Computed values

* TaLi2SbO6 [R3], at 3 GPa: vdW-DF-cx volume 10.5 Å³/atom
* WSiC2 [P-4m2]: GGA-PBEsol volume 11.8 Å³/atom
* CoGe2 [Cmce], under uniaxial strain of +0.5% in the [010] direction: GGA-PBEsol volume 14.1 Å³/atom
* GePb3C3Sn [Pmm2], under uniaxial strain of -2.25% in the [100] direction: MACE-MPA-0 (machine-learned potential) volume 20.5 Å³/atom
* Zn3Cd2SeTe4 [Imm2]: PET-MAD-S 1.6 (machine-learned potential) volume 29.8 Å³/atom
* VKSO6 [P212121]: DFT-LDA volume 12.9 Å³/atom
* GaSc3O6 [R3]: SevenNet-0 (machine-learned potential) volume 11.5 Å³/atom
* Al2BiLaO6 [R32]: CHGNet 0.3.0+D3(BJ) (machine-learned potential) volume 10.9 Å³/atom
* SrV2C2 [P4mm], spins ferromagnetic: GGA-PBE volume 16.9 Å³/atom
* Co3NiSi4 [R3], -1.2% uniaxial strain along [0001]: DFT-LDA volume 10.4 Å³/atom
* YLuV2O8 [I-4m2], +2% biaxial strain in the (001) plane: PET-OMAD-S+D3(BJ) (machine-learned potential) volume 13.2 Å³/atom
* AlTa6SiC4 [P-6m2]: GGA-PBEsol volume 12.9 Å³/atom